Ge1 Mg3 Si1 Y2 (space group No. 2)
functional: r²SCAN+D3(BJ)-ATM
remark: doubtful: it includes the strain energy of another functional's geometry
Y2Mg3Si2–Y2Mg3Ge2 mixing energy (C2/m endmembers as reference): 2.578 meV per atom